r²SCAN + SOC + Boltzmann transport with a constant mean free path run on vasilite (Pd₁₆S₇), after r2SCAN structural relaxation (remark: the same calculation in r2SCAN missed its lab check) finished: ordinary low-field Hall coefficient RH at 295 K (negative for electrons) = 3.09 ×10⁻¹⁰ m³/C
r²SCAN + SOC + Boltzmann transport with a constant mean free path run on Rh₃In₂S₂ shandite, after r2SCAN structural relaxation (remark: the same calculation in r2SCAN missed its lab check) finished: ordinary Hall coefficient for B ∥ a and ωcτ ≪ 1 at 295 K (RH < 0 for electrons) = 4.18 ×10⁻¹⁰ m³/C, low-field ordinary Hall coeff. (295 K, B ∥ c, n-type negative) = 7.14 ×10⁻¹⁰ m³/C, direction-averaged ordinary low-field Hall coefficient RH at 295 K (negative for electrons) = 5.17 ×10⁻¹⁰ m³/C
PBEsol + Boltzmann transport with a constant relaxation time run on CaRhIn4 (space group Pmma), r2SCAN structure, axes b < c < a (remark: the same calculation in r2SCAN missed its lab check on Hall coefficients for a constant mean free path) finished: ordinary Hall coefficient for B ∥ a and ωcτ ≪ 1 at 295 K (RH < 0 for electrons) = 8.01 ×10⁻¹⁰ m³/C, low-field ordinary Hall constant at 295 K for a field applied along the b direction (positive if hole-like) = 11.0 ×10⁻¹⁰ m³/C, low-field ordinary Hall coeff. (295 K, B ∥ c, n-type negative) = 7.14 ×10⁻¹⁰ m³/C, direction-averaged ordinary low-field Hall coefficient RH at 295 K (negative for electrons) = 8.71 ×10⁻¹⁰ m³/C
r²SCAN + Boltzmann transport with a constant mean free path run on Ni3Sn-type La₃Al (space group P6₃/mmc, hexagonal), after r2SCAN structural relaxation (remark: this method missed its lab check; a component's sign depends on the scattering that is assumed) finished: ordinary Hall coefficient for B ∥ a and ωcτ ≪ 1 at 295 K (RH < 0 for electrons) = -0.400 ×10⁻¹⁰ m³/C, low-field ordinary Hall coeff. (295 K, B ∥ c, n-type negative) = -2.71 ×10⁻¹⁰ m³/C, direction-averaged ordinary low-field Hall coefficient RH at 295 K (negative for electrons) = -1.17 ×10⁻¹⁰ m³/C
LAK + Boltzmann transport with a constant mean free path run on D022 titanium trialuminide, after r2SCAN structural relaxation (remark: the same calculation in r2SCAN missed its lab check; a component's sign depends on the scattering that is assumed) finished: ordinary Hall coefficient for B ∥ a and ωcτ ≪ 1 at 295 K (RH < 0 for electrons) = 2.07 ×10⁻¹⁰ m³/C, low-field ordinary Hall coeff. (295 K, B ∥ c, n-type negative) = 2.53 ×10⁻¹⁰ m³/C, direction-averaged ordinary low-field Hall coefficient RH at 295 K (negative for electrons) = 2.23 ×10⁻¹⁰ m³/C
LAK + Boltzmann transport with a constant relaxation time run on hexagonal ScZn₂ (space group P6₃/mmc, hexagonal), after r2SCAN structural relaxation (remark: the same calculation in r2SCAN missed its lab check on Hall coefficients for a constant mean free path) finished: ordinary Hall coefficient for B ∥ a and ωcτ ≪ 1 at 295 K (RH < 0 for electrons) = -0.074 ×10⁻¹⁰ m³/C, low-field ordinary Hall coeff. (295 K, B ∥ c, n-type negative) = -0.707 ×10⁻¹⁰ m³/C, direction-averaged ordinary low-field Hall coefficient RH at 295 K (negative for electrons) = -0.285 ×10⁻¹⁰ m³/C
HSE06 + Boltzmann transport with a constant relaxation time run on η-TiNi₃ (space group P6₃/mmc, hexagonal), after r2SCAN structural relaxation (remark: the same calculation in r2SCAN missed its lab check on Hall coefficients for a constant mean free path; a component's sign depends on the scattering that is assumed) finished: ordinary Hall coefficient for B ∥ a and ωcτ ≪ 1 at 295 K (RH < 0 for electrons) = 12.6 ×10⁻¹⁰ m³/C, low-field ordinary Hall coeff. (295 K, B ∥ c, n-type negative) = 41.2 ×10⁻¹⁰ m³/C, direction-averaged ordinary low-field Hall coefficient RH at 295 K (negative for electrons) = 22.2 ×10⁻¹⁰ m³/C
r²SCAN + SOC + Boltzmann transport with a constant mean free path run on A15 V₃As, after r2SCAN structural relaxation (remark: the same calculation in r2SCAN missed its lab check) finished: ordinary low-field Hall coefficient RH at 295 K (negative for electrons) = 7.59 ×10⁻¹⁰ m³/C
LAK + Boltzmann transport with a constant mean free path run on Zr2Ag (space group I4/mmm), r2SCAN structure (remark: the same calculation in r2SCAN missed its lab check; the mean Hall coefficient's sign depends on the scattering that is assumed) finished: ordinary Hall coefficient for B ∥ a and ωcτ ≪ 1 at 295 K (RH < 0 for electrons) = 1.71 ×10⁻¹⁰ m³/C, low-field ordinary Hall coeff. (295 K, B ∥ c, n-type negative) = -1.09 ×10⁻¹⁰ m³/C, direction-averaged ordinary low-field Hall coefficient RH at 295 K (negative for electrons) = 0.778 ×10⁻¹⁰ m³/C
HSE06 + Boltzmann transport with a constant relaxation time run on Y2Rh3Ge (space group R-3m), r2SCAN structure (remark: the same calculation in r2SCAN missed its lab check on Hall coefficients for a constant mean free path; so anisotropic that a polycrystal's value can lie far from the mean) finished: ordinary Hall coefficient for B ∥ a and ωcτ ≪ 1 at 295 K (RH < 0 for electrons) = -1.10 ×10⁻¹⁰ m³/C, low-field ordinary Hall coeff. (295 K, B ∥ c, n-type negative) = 4.00 ×10⁻¹⁰ m³/C, direction-averaged ordinary low-field Hall coefficient RH at 295 K (negative for electrons) = 0.600 ×10⁻¹⁰ m³/C
HSE06 + Boltzmann transport with a constant relaxation time run on tetragonal Li₂LaTa₂O₇ (space group I4/mmm, tetragonal), after r2SCAN structural relaxation (remark: the same calculation in r2SCAN missed its lab check on Hall coefficients for a constant mean free path; the mean Hall coefficient's sign depends on the scattering that is assumed; so anisotropic that a polycrystal's value can lie far from the mean; numerically unsure, as it hardly conducts in one direction) finished: ordinary Hall coefficient for B ∥ a and ωcτ ≪ 1 at 295 K (RH < 0 for electrons) = 5.48 ×10⁻¹⁰ m³/C, low-field ordinary Hall coeff. (295 K, B ∥ c, n-type negative) = -8.70 ×10⁻¹⁰ m³/C, direction-averaged ordinary low-field Hall coefficient RH at 295 K (negative for electrons) = 0.754 ×10⁻¹⁰ m³/C
r²SCAN + SOC + Boltzmann transport with a constant mean free path run on monoclinic BaPd₂Bi₂ (space group P2₁/m, monoclinic), at the r2SCAN equilibrium geometry, lattice constants ordered b < a < c (remark: the same calculation in r2SCAN missed its lab check; without dispersion, so weakly bound layers or chains may lie too far apart; so anisotropic that a polycrystal's value can lie far from the mean) finished: direction-averaged ordinary low-field Hall coefficient RH at 295 K (negative for electrons) = 1.80 ×10⁻¹⁰ m³/C
PBEsol + Boltzmann transport with a constant relaxation time run on orthorhombic La₅Ni₆In₁₁ (space group Cmmm, orthorhombic), r²SCAN meta-GGA geometry, axes labelled b, a, c from longest to shortest (remark: the same calculation in r2SCAN missed its lab check on Hall coefficients for a constant mean free path; so anisotropic that a polycrystal's value can lie far from the mean) finished: ordinary Hall coefficient for B ∥ a and ωcτ ≪ 1 at 295 K (RH < 0 for electrons) = -0.188 ×10⁻¹⁰ m³/C, low-field ordinary Hall constant at 295 K for a field applied along the b direction (positive if hole-like) = 11.1 ×10⁻¹⁰ m³/C, low-field ordinary Hall coeff. (295 K, B ∥ c, n-type negative) = 0.183 ×10⁻¹⁰ m³/C, direction-averaged ordinary low-field Hall coefficient RH at 295 K (negative for electrons) = 3.69 ×10⁻¹⁰ m³/C
r²SCAN + Boltzmann transport with a constant mean free path run on spinel nickel cobalt sulfide, after r2SCAN structural relaxation (remark: this method missed its lab check) finished: ordinary low-field Hall coefficient RH at 295 K (negative for electrons) = -4.38 ×10⁻¹⁰ m³/C
HSE06 + Boltzmann transport with a constant relaxation time run on K (space group Fm-3m), r2SCAN structure (remark: the same calculation in r2SCAN missed its lab check on Hall coefficients for a constant mean free path) finished: ordinary low-field Hall coefficient RH at 295 K (negative for electrons) = -4.80 ×10⁻¹⁰ m³/C
HSE06 + Boltzmann transport with a constant relaxation time run on hexagonal LuPt₂B (space group P6₂22, hexagonal), after r2SCAN structural relaxation (remark: the same calculation in r2SCAN missed its lab check on Hall coefficients for a constant mean free path; the mean Hall coefficient's sign depends on the scattering that is assumed) finished: ordinary Hall coefficient for B ∥ a and ωcτ ≪ 1 at 295 K (RH < 0 for electrons) = -9.08 ×10⁻¹⁰ m³/C, low-field ordinary Hall coeff. (295 K, B ∥ c, n-type negative) = 10.9 ×10⁻¹⁰ m³/C, direction-averaged ordinary low-field Hall coefficient RH at 295 K (negative for electrons) = -2.41 ×10⁻¹⁰ m³/C
LAK + Boltzmann transport with a constant relaxation time run on tetragonal W₂N (ditungsten nitride) (space group I4₁/amd, tetragonal), after r2SCAN structural relaxation (remark: the same calculation in r2SCAN missed its lab check on Hall coefficients for a constant mean free path; the lattice has imaginary phonons at 295 K in one or more functionals) finished: ordinary Hall coefficient for B ∥ a and ωcτ ≪ 1 at 295 K (RH < 0 for electrons) = -2.28 ×10⁻¹⁰ m³/C, low-field ordinary Hall coeff. (295 K, B ∥ c, n-type negative) = -1.37 ×10⁻¹⁰ m³/C, direction-averaged ordinary low-field Hall coefficient RH at 295 K (negative for electrons) = -1.98 ×10⁻¹⁰ m³/C
PBEsol + Boltzmann transport with a constant mean free path run on orthorhombic CaNiIn₄ (space group Cmcm, orthorhombic), structure optimized with r2SCAN, axes chosen so that b > c > a (remark: the same calculation in r2SCAN missed its lab check) finished: ordinary Hall coefficient for B ∥ a and ωcτ ≪ 1 at 295 K (RH < 0 for electrons) = 0.740 ×10⁻¹⁰ m³/C, low-field ordinary Hall constant at 295 K for a field applied along the b direction (positive if hole-like) = 0.785 ×10⁻¹⁰ m³/C, low-field ordinary Hall coeff. (295 K, B ∥ c, n-type negative) = 3.35 ×10⁻¹⁰ m³/C, direction-averaged ordinary low-field Hall coefficient RH at 295 K (negative for electrons) = 1.62 ×10⁻¹⁰ m³/C
HSE06 + Boltzmann transport with a constant mean free path run on tetragonal CsRh₂As₂ (space group I4/mmm, tetragonal), after r2SCAN structural relaxation (remark: the same calculation in r2SCAN missed its lab check; so anisotropic that a polycrystal's value can lie far from the mean) finished: ordinary Hall coefficient for B ∥ a and ωcτ ≪ 1 at 295 K (RH < 0 for electrons) = -8.87 ×10⁻¹⁰ m³/C, low-field ordinary Hall coeff. (295 K, B ∥ c, n-type negative) = -9.58 ×10⁻¹⁰ m³/C, direction-averaged ordinary low-field Hall coefficient RH at 295 K (negative for electrons) = -9.11 ×10⁻¹⁰ m³/C
PBEsol + Boltzmann transport with a constant mean free path run on La4C2Cl5 (space group Immm), r2SCAN structure, axes a < b < c (remark: the same calculation in r2SCAN missed its lab check; without dispersion, so weakly bound layers or chains may lie too far apart; a component's sign depends on the scattering that is assumed; may not be converged; so anisotropic that a polycrystal's value can lie far from the mean; numerically unsure, as it hardly conducts in one direction) finished: ordinary Hall coefficient for B ∥ a and ωcτ ≪ 1 at 295 K (RH < 0 for electrons) = 48.8 ×10⁻¹⁰ m³/C, low-field ordinary Hall constant at 295 K for a field applied along the b direction (positive if hole-like) = -44.0 ×10⁻¹⁰ m³/C, low-field ordinary Hall coeff. (295 K, B ∥ c, n-type negative) = -14.3 ×10⁻¹⁰ m³/C, direction-averaged ordinary low-field Hall coefficient RH at 295 K (negative for electrons) = -3.15 ×10⁻¹⁰ m³/C
r²SCAN + SOC + Boltzmann transport with a constant relaxation time run on Ni3Sn-type lanthanum trialuminide, after r2SCAN structural relaxation (remark: the same calculation in r2SCAN missed its lab check on Hall coefficients for a constant mean free path; the mean Hall coefficient's sign depends on the scattering that is assumed; so anisotropic that a polycrystal's value can lie far from the mean) finished: ordinary Hall coefficient for B ∥ a and ωcτ ≪ 1 at 295 K (RH < 0 for electrons) = 4.98 ×10⁻¹⁰ m³/C, low-field ordinary Hall coeff. (295 K, B ∥ c, n-type negative) = 2.58 ×10⁻¹⁰ m³/C, direction-averaged ordinary low-field Hall coefficient RH at 295 K (negative for electrons) = 4.18 ×10⁻¹⁰ m³/C
r²SCAN + SOC + Boltzmann transport with a constant mean free path run on Nb5Si3B (space group P63/mcm), r2SCAN structure (remark: the same calculation in r2SCAN missed its lab check; the mean Hall coefficient's sign depends on the scattering that is assumed) finished: ordinary Hall coefficient for B ∥ a and ωcτ ≪ 1 at 295 K (RH < 0 for electrons) = -1.69 ×10⁻¹⁰ m³/C, low-field ordinary Hall coeff. (295 K, B ∥ c, n-type negative) = 4.46 ×10⁻¹⁰ m³/C, direction-averaged ordinary low-field Hall coefficient RH at 295 K (negative for electrons) = 0.363 ×10⁻¹⁰ m³/C
HSE06 + Boltzmann transport with a constant mean free path run on hexagonal CaHg₂ (space group P6/mmm, hexagonal), after r2SCAN structural relaxation (remark: the same calculation in r2SCAN missed its lab check) finished: ordinary Hall coefficient for B ∥ a and ωcτ ≪ 1 at 295 K (RH < 0 for electrons) = 0.459 ×10⁻¹⁰ m³/C, low-field ordinary Hall coeff. (295 K, B ∥ c, n-type negative) = 7.98 ×10⁻¹⁰ m³/C, direction-averaged ordinary low-field Hall coefficient RH at 295 K (negative for electrons) = 2.96 ×10⁻¹⁰ m³/C
r²SCAN + Boltzmann transport with a constant mean free path run on hexagonal Bi₂Ta₃S₆ (space group P6₃/mcm, hexagonal), after r2SCAN structural relaxation (remark: this method missed its lab check) finished: ordinary Hall coefficient for B ∥ a and ωcτ ≪ 1 at 295 K (RH < 0 for electrons) = 9.39 ×10⁻¹⁰ m³/C, low-field ordinary Hall coeff. (295 K, B ∥ c, n-type negative) = 27.6 ×10⁻¹⁰ m³/C, direction-averaged ordinary low-field Hall coefficient RH at 295 K (negative for electrons) = 15.4 ×10⁻¹⁰ m³/C